- Li<sub>2</sub>AgTl [Fm-3m]: GGA-PBE elastic constant C44 29.38 GPa, Poisson's ratio (Hill average) 0.293